gaseous La(NMe2)2(OH)⁻, doublet, anion of: bis(dimethylamido)(hydroxo)lanthanum
functional: ωB97X-D3(BJ)
central atom–ligand distance d(La–N): 2.348 angstrom
lanthanum–oxygen distance: 2.224 angstrom
N–La–N angle: 105 deg
smallest N–La–O bond angle: 109 deg
widest N–La–O angle: 111 deg